Sr3Al2As4 (space group No. 15) (under 0.5 GPa) was studied in HSEsol, where its calculated minimum direct energy gap equals 1.734 eV. Within HSE06, TaNbAu3 (space group No. 63) is found to have a V/N of 17.3 Å^3/atom. BeAg2GeO4 (space group No. 82) was studied in LDA (remark: doubtful: it includes the strain energy of another functional's geometry), where its E_f equals -1.49 eV per atom. Within MS0, ordered Ti2BiSb2.5As0.5 (space group No. 38) (+2.4% (010) biaxial strain) is found to have a mean density of states in a window of roughly ±0.4 eV centred on E_F of 0.448 states/eV per atom. Within PBEsol, Ge4O2SBr2 (space group No. 12) is found to have a V/N of 19.9 Å^3/atom. Within PBEsol, La2Ru2Zn (space group No. 71) (remark: without LO-TO splitting) is found to have an ω_max(Γ) of 223 cm⁻¹. Within PBEsol, ordered Sc3Hf0.5Zr0.5Cu2 (space group No. 139) is found to have a longitudinal sound speed in the polycrystalline material of 5.015 km/s, a polycrystalline shear wave velocity of 2.761 km/s and a Debye temperature from elastic wave velocities of 346.6 K. B5N2P2As (space group No. 44) was studied in r2SCAN, where its mass density equals 3.811 g/cc, its mean nearest-neighbour distance equals 1.813 angstrom, its a-axis lattice constant equals 3.003 angstrom, its lattice parameter b equals 3.012 angstrom, its c-axis length equals 21.09 angstrom and its mean first-shell distance ⟨R⟩ for the B site equals 1.828 angstrom. Within HSE06, ScIn5N6 (space group No. 115) is found to have a calculated E_g of 1.03 eV. ordered KBa0.5Sr0.5I3 (space group No. 146) was studied in TASK, where its directionally averaged hole effective mass (harmonic mean) equals 1.371 mₑ. L12 Ni3Fe (space group Pm-3m) (+2.4% biaxial strain in the (001) plane, other dimensions held) was studied in r2SCAN (remark: without LO-TO splitting), where its ω_max(Γ) equals 267 cm⁻¹. Li6SbO5I (space group No. 216) was studied in vdW-DF2 (remark: without LO-TO splitting), where its ω_max(Γ) equals 675 cm⁻¹. ScCa2BiO6 (space group R3) was studied in r²SCAN+D3(BJ)-ATM, where its m_e* equals 0.90 mₑ. Within PET-OMAD-S (machine-learned potential), AlBP2 (space group No. 26) is found to have an E_f of -0.30 eV per atom. HfTiNS (space group No. 164) was studied in PBEsol, where its electrical resistivity at 300 K equals 22.8 μΩ·cm. ordered K0.5Na0.5MgAs (space group No. 99) was studied in HSE06, where its E_f equals -0.75 eV per atom.